Calculated properties

Cu3PS4 in I-42m / r2SCAN / crystal density: 4.23 g cm⁻³ / energy above the lowest-energy combination of other phases: 6 meV/atom / atomization energy per atom: 3.73 eV/atom
TaWReBe(211) slab in F-43m / r2SCAN / surface formation energy: 2.16 J m⁻²